DFT results

formula	symmetry	system	functional	remark	result
B20 PtAl	-	Zn(Pt), 1 in 16	DFT-r2SCAN	doubtful: it includes the strain energy of another functional's geometry	substitution energy 1.82 eV
Pd2AgSn	Fm-3m	(110) surface, 4.5 Å film	DFT-PBEsol	-	surface energy 1.09 J/m²
Cd₃AsCl₂Br	No. 6	neutral v(Br), 28-atom cell	DFT-PBEsol	-	calculated widest gap near the Fermi level 0.717 eV; calculated gap between filled and empty levels 0.000 eV
D019 Ti₃In	No. 194	Na(Ti), 8.33% Na	r²SCAN+rVV10	-	density of states within about 0.4 eV of the Fermi level 1.143 states/eV per atom
Cu3Au-type TaIr₃	-	Cd(Ta), 1 in 8	DFT-HSE06	-	density of states within about 0.4 eV of the Fermi level 0.306 states/eV per atom
RbScHgF₆	No. 149	O(F), 5.56% O	r²SCAN+rVV10	-	net spin moment of the cell 1 μB; largest spin moment on one atom 0.884 μB
Sr₄Ru₂CoNiSi₄	No. 121	-	DFT-PBEsol	-	energy of formation -0.55 eV per atom
CaIn₂Ir₄Ge₄	-	film with its surfaces parallel to the (001) planes, about 13 Å thick (on the ordered crystal's own axes)	DFT-r2SCAN	-	density of states within about 0.2 eV of the Fermi level 0.403 states/eV per atom
ordered InP₀.₅As₀.₂₅Sb₀.₂₅(112̄0) slab	No. 156	10.7 Å film	HISS	-	calculated band gap 1.57 eV
LaScNi₄	No. 216	-	DFT-PBEsol	-	density of states within about 0.4 eV of the Fermi level 0.688 states/eV per atom
Ti4TaCo5	P4/mmm	-	PET-OMat-S (machine-learned potential)	-	shear modulus (Hill average) 53.42 GPa; Young's modulus (Hill average) 144.1 GPa; elastic constant C11 206.6 GPa; elastic constant C12 109.7 GPa; elastic constant C13 145.5 GPa; elastic constant C33 235.8 GPa
L12 TiIr₃	No. 221	La(Ti), 1 in 8	TPSS	-	density of states within about 0.4 eV of the Fermi level 0.770 states/eV per atom
Ir5Pt	Cmmm	(100) surface, 7.7 Å film	rev-vdW-DF2	doubtful: it includes the strain energy of another functional's geometry	surface energy 3.24 J/m²
Cu3NbSeTe3	R3m	Cl substituting for Se, 1 in 4	DFT-PBEsol	-	calculated widest gap near the Fermi level 0.748 eV; calculated gap between filled and empty levels 0.000 eV
Ir₂PtNiAl₄(110) slab	No. 99	10.4 Å film	r²SCAN+rVV10	-	density of states within about 0.2 eV of the Fermi level 0.454 states/eV per atom
UPd2S4	C2/c	-	TPSSh	doubtful	calculated widest gap near the Fermi level 0.957 eV; calculated gap between filled and empty levels 0.957 eV